DFT results

Q: What does r2SCAN+SOC give for a Zn-on-Al substitution (next to 12 Sc) in Sc5Al3 [C2/m] (sublattice concentration 1/12) (remark: doubtful: it includes the strain energy of another functional's geometry)?
A: The ΔE_sub is 0.60 eV.

Q: What does HSE06 give for a neutral Co antisite on the S site (3-fold site) in Co4InS8 [F-43m] (supercell of 26 atoms)?
A: The DOS within ~0.4 eV of EF is 0.209 states/eV per atom, the spin polarisation in the vicinity of the Fermi level is 24.12 %, the total spin moment ms of the cell is 1.076 μB and the largest local magnetic moment (spin contribution) is 2.145 μB.

Q: What does PBEsol give for a Cd-on-Sn substitution in antiperovskite Y3SnC (sublattice concentration 1/8)?
A: The ΔE_sub is 1.24 eV.

Task: estimate the LDA result for Zr4C2PSe [P-6m2].
Answer: DOS within ~0.4 eV of EF 0.366 states/eV per atom

Q: What does r²SCAN give for a Pd-on-Rh substitution in BaRhB [P4/nmm] (sublattice concentration 1/8)?
A: The a is 3.901 angstrom, the length of lattice vector c is 9.849 angstrom, the mean dopant-site bond length (CN = 4) is 2.194 angstrom and the change in average atomic volume is -0.445 %.

Q: What does HSE06 give for Pt8In(100) surface [I4/mmm] (d_slab = 16.8 Å)?
A: The work function is 5.11 eV.

Q: What does optB88-vdW give for the (110) surface of MgTi2Nb [P4/mmm] (4.7 Å film) (remark: doubtful: it includes the strain energy of another functional's geometry)?
A: The surface energy σ is 1.64 J/m².

Task: estimate the MN15 result for an As-on-P substitution in Zn2SnSiP4 [I-4] (sublattice concentration 1/16).
Answer: calculated largest energy gap near the Fermi level 3.265 eV and calculated HOMO-LUMO energy gap ΔEHL 3.265 eV

Task: estimate the r²SCAN result for Y on a lattice site in bcc tantalum (with 1.85% yttrium).
Answer: DOS within ~0.4 eV of EF 1.267 states/eV per atom

Q: What does PBEsol give for NbV4Ru [Amm2]?
A: The volume is 13.7 Å^3/atom.

Q: What does r²SCAN give for Y4SiPTe2 [P2/m]?
A: The ΔEf is -1.59 eV atom⁻¹.

Task: estimate the r2SCAN+D4 result for a neutral Au self-interstitial in RbAuS2O8 [P-1] (36-atom host supercell, chemical potentials taken from the elemental phases).
Answer: formation enthalpy 2.13 eV

Task: estimate the r2SCANh result for a Ta-on-Mo substitution in Nb2Mo2O11 [R-3m] (sublattice concentration 1/4).
Answer: calculated largest energy gap near the Fermi level 2.393 eV, total spin moment ms of the cell 1 μB and largest local magnetic moment (spin contribution) 0.492 μB

Q: What does r²SCAN give for Ag substituting for Pd (next to 3 Co, 3 Ni and 6 Pd) in CoPd2Ni4 [R3m] (12.5% Ag)?
A: The DOS within ~0.4 eV of EF is 0.993 states/eV per atom, the spin polarisation in the vicinity of the Fermi level is -69.29 %, the total spin moment ms of the cell is 21.39 μB and the largest local magnetic moment (spin contribution) is 2.007 μB.

Q: What does SevenNet-l3i5 (machine-learned potential) give for a neutral O vacancy (site 2 of 3) in NaSrTa2O6 [Cmmm] (30-atom host supercell, chemical potentials taken from the elemental phases)?
A: The formation enthalpy is 6.04 eV.

Task: estimate the r²SCAN result for a neutral O interstitial in Sr4CaAl9 [R-3m] (supercell of 28 atoms).
Answer: DOS within ~0.4 eV of EF 0.378 states/eV per atom

Task: estimate the r²SCAN result for a N-on-O substitution in SrLa2AlO [P2/m] (sublattice concentration 1/6).
Answer: a 5.072 angstrom, b-axis length 5.102 angstrom, length of lattice vector c 5.073 angstrom, mean dopant-site bond length (CN = 6) 2.516 angstrom and change in average atomic volume 0.735 %

Task: estimate the PET-OMat-S (machine-learned potential) result for Co3PtNi2(11-20) surface [P3m1] (d_slab = 5.1 Å).
Answer: surface energy σ 2.23 J/m²

Task: estimate the r²SCAN result for SrCa2Zn2(100) surface [Cmmm] (d_slab = 8.8 Å).
Answer: surface energy σ 0.66 J/m²

Q: What does r²SCAN give for a Ge-on-In substitution in La3Ir8In [R3m] (sublattice concentration 1/4)?
A: The ΔE_sub is 0.23 eV.

Task: estimate the r²SCAN result for LaSc2Ga4(100) surface [Immm] (d_slab = 4.1 Å).
Answer: avg. NN distance rNN 2.655 angstrom, slab thickness d between the centres of the outermost atoms 2.258 angstrom and shortest interatomic distance 2.455 angstrom

Q: What does PBEsol give for N substituting for O (site 2 of 2) in CaTi4O8 [R-3m] (12.5% N)?
A: The DOS within ~0.4 eV of EF is 0.423 states/eV per atom.

Q: What does r²SCAN give for a neutral Te vacancy (next to 1 Hg and 3 Zn) in HgZn3SeTe3 [Amm2] (32-atom host supercell, chemical potentials taken from the elemental phases)?
A: The formation enthalpy is 1.66 eV.

Task: estimate the BEEF-vdW result for MoMn2Ga(110) surface [Fm-3m] (d_slab = 4.1 Å) (remark: doubtful: it includes the strain energy of another functional's geometry).
Answer: surface energy σ 1.73 J/m²